{"formula": "alpha-quartz silicon(IV) oxide", "sg": "P3221", "case": "(S_{O}–N_{O}) defect complex, charge +1, atom: S with 1 N at 1.74 Å and 2 Si at 2.19 to 2.29 Å, part of the defect", "xc": "r²SCAN", "Bader charge of S (ground state) [e]": -0.42}